DFT (PBE) predicts that a Ga-for-In substitution (site 2 of 5) in ordered InP0.2As0.8 in Cm, #8 (1 in 15) (remark: doubtful: it includes the strain energy of another functional's geometry) has a substitution energy of -0.16 eV.

r2SCAN+rVV10 predicts that W substituting for Ti in D019 Ti3Ga in P63/mmc (1 in 18) (remark: doubtful: it includes the strain energy of another functional's geometry) has a substitution energy of 0.49 eV.

DFT (PBE) predicts that a Cu-for-Ru substitution in marcasite-type ruthenium diantimonide (1 in 8) has a substitution energy of 1.13 eV.

MACE-MPA-0 (machine-learned potential) gives a Te-for-Se substitution (site 2 of 2) in KSbSe2 in P2/c, #13 (1 in 16) a substitution energy of 0.40 eV.